DFT results

r2SCAN run on LiAuSb (space group P4/nmm) finished: density of states within about 0.4 eV of the Fermi level = 0.455 states/eV per atom, energy relative to the F-43m order = 121.4 meV/atom